DFT results

- WMo₂S₅Te (Cm): HISS theoretical band gap 1.47 eV
- La6Al2O (Fm-3m), +0.75% uniaxial strain along [110]: HISS theoretical band gap 0.00 eV
- Cd₃HgSb₄As₂P₂ (Cm): SOGGA theoretical band gap 0.00 eV
- Co6CuRuAl4 (I4mm): PBEsol theoretical band gap 0.00 eV
- ZrMoSe₄ (P6̄m2): HSE06 theoretical band gap 0.00 eV
- BaLuIn₂ (P4/mmm): AM05 theoretical band gap 0.00 eV
- TlInCl₂F₄ (C2/m): TASK theoretical band gap 2.28 eV
- Sr₂Cu₃AgTe₄ (C222): r2SCAN theoretical band gap 0.79 eV
- CdHgZn2Te4 (I-4): r2SCAN-L theoretical band gap 0.82 eV
- BaPdAgCd (R3m), on the lattice of BaPdAgIn: HISS+SOC theoretical band gap 0.00 eV
- Rh4Co (I4/m): HSE06 theoretical band gap 0.00 eV
- TlAsF₆ (R3̄), +1.5% biaxial strain in the (11-20) plane: BEEF-vdW theoretical band gap 4.69 eV
- MoNiRu (P6̄m2): PBEsol theoretical band gap 0.00 eV
- Ba₂Ag (I4/mcm): vdW-DF3-opt1 theoretical band gap 0.00 eV
- CsKTiF₆ (P312): r2SCAN theoretical band gap 5.58 eV
- Ga₂Al₃P₄As (Imm2): HSE06 theoretical band gap 2.19 eV
- TaTi2InB (P4/mmm): TM theoretical band gap 0.00 eV
- SrCa₂Ga₄ (Immm): HSE06 theoretical band gap 0.00 eV
- BaSrPBr (R3m): r2SCAN theoretical band gap 1.72 eV
- Sc₃MgIn₂ (P4/mmm): HSE06 theoretical band gap 0.00 eV
- Na₄ZnP₂ (R3̄m): HSE06 theoretical band gap 1.57 eV
- TiN (P6̄m2): HISS theoretical band gap 0.00 eV [lab value: TiN (rock-salt (B1), Fm-3m): band gap 0 eV (a metal, no gap)]
- NaFeO6Br (P312), on the lattice of NaFeO6I: SCAN theoretical band gap 0.83 eV
- CrHfAs2 (P-3m1): r2SCAN+rVV10 theoretical band gap 0.00 eV